Simulation summary

compound, symmetry, theory, cell volume per atom [Å³ per atom]
Fe2HfGe, No. 225, r2SCAN, 13.1